Calculated properties

crystal; symmetry; case; method; net spin moment of the cell [μB]; largest spin moment on one atom [μB]
Ge; P43212; Cr substituting for Ge (site 1 of 2), 1 in 48; r2SCAN; 2; 3.141